First-principles data

At the r2SCAN+SOC level, TaMo6 (#166) (under biaxial strain of +1% in the (0001) plane) shows an electronic DOS in a window of about ±0.2 eV centered on the Fermi energy of 0.483 states/eV per atom, a strain energy of 3.888 meV per atom and a mean in-plane stress σ_∥ (positive = tensile) of 3.886 GPa. At the HSE06 level, W2Al (I4/mcm) shows a mean atomic volume of 15.1 Å^3/atom. At the GGA-PBEsol level, NaLi3Se2 (P-4m2) shows a Debye characteristic temperature from elastic data of 308.7 K. According to PBEsol+DMFT, V3S2 (#139) has a largest local d moment surviving at long times in the paramagnet of 0.194 μB, a largest instantaneous d-shell magnetic moment of 1.846 μB and a quasi-particle mass in units of the bare band mass of 1.266.